Computed values

rhombohedral AlMg3ScO6 (R3m) | MACE-MPA-0 (machine-learned potential) (remark: without LO-TO splitting) | highest zone-center phonon: 680 cm⁻¹
orthorhombic HgMg3S3Se (Amm2) | PET-OMat-S (machine-learned potential) (remark: without LO-TO splitting) | highest zone-center phonon: 326 cm⁻¹
Be3Hg5S7Se (P3m1) | PET-OMat-S (machine-learned potential) (remark: without LO-TO splitting) | highest zone-center phonon: 624 cm⁻¹
La2PtCuAl4 (Amm2) | SevenNet-l3i5 (machine-learned potential) (remark: without LO-TO splitting) | highest zone-center phonon: 307 cm⁻¹
tetragonal Co7Cr (P4/mmm) | PET-OMat-S (machine-learned potential) (remark: without LO-TO splitting) | highest zone-center phonon: 240 cm⁻¹
orthorhombic PtFe7 (Pmmm) | hybrid DFT (HSE06) (remark: without LO-TO splitting) | highest zone-center phonon: 297 cm⁻¹
tetragonal Al4SnRhSc (P4/mmm) | hybrid DFT (HSE06) (remark: without LO-TO splitting) | highest zone-center phonon: 387 cm⁻¹
YScTl2Se4 (P2/m) | PET-OMAD-S (machine-learned potential) (remark: without LO-TO splitting) | highest zone-center phonon: 232 cm⁻¹
K6AsBi (P-6m2) | DFT (PBEsol) (remark: without LO-TO splitting) | highest zone-center phonon: 138 cm⁻¹
WRhNi2 (P4/mmm) | DFT (PBEsol) (remark: without LO-TO splitting) | highest zone-center phonon: 242 cm⁻¹
tetragonal TiRu4Ta3 (I4/mmm) | DFT (PBEsol) (remark: without LO-TO splitting) | highest zone-center phonon: 262 cm⁻¹
rhombohedral potassium hexafluoroantimonate (R-3) | BLYP+U (remark: without LO-TO splitting) | highest zone-center phonon: 594 cm⁻¹
PbMgSe2 (P4/mmm) | PET-OMat-S (machine-learned potential) (remark: without LO-TO splitting) | highest zone-center phonon: 126 cm⁻¹
monoclinic Si8H19AlCl2N2 (P21) | rVV10 (remark: without LO-TO splitting) | highest zone-center phonon: 2239 cm⁻¹
antiperovskite InLa3N (Pm-3m) | DFT (r2SCAN) (remark: without LO-TO splitting) | highest zone-center phonon: 294 cm⁻¹
tetragonal Ni2Ir4Ti2B (I4/mmm) | DFT (r2SCAN) (remark: without LO-TO splitting) | highest zone-center phonon: 717 cm⁻¹